According to HSE, N-site O (site 2 of 2) in Ti$_3$Hf$_2$N$_4$ in P-3m1 (1-in-16 replacement) has a density of states within about 0.4 eV of the Fermi level of 0.298 states/eV per atom.
According to r2SCAN+rVV10, a monoclinic double perovskite NbScSr$_2$O$_6$(0 1 0) slab (8.5 Å thick layer) has an electron affinity of 2.76 eV.
According to r2SCAN-L, Sc-site Ta in In$_5$PdSc in P4/mmm (1-in-4 replacement) has a density of states within about 0.4 eV of the Fermi level of 0.448 states/eV per atom.
At the HSE level, Sn-site Cr in ilmenite SnCdO$_3$ (1-in-8 replacement) shows a calculated gap between filled and empty levels of 2.406 eV, a net spin moment of the cell of 2 μB and a largest spin moment on one atom of 2.057 μB.